Computed values

formula  symmetry  theory  formation energy per atom [eV per atom]
GeBiSbTe4  P2  PET-OMat-S (machine-learned potential)  -0.06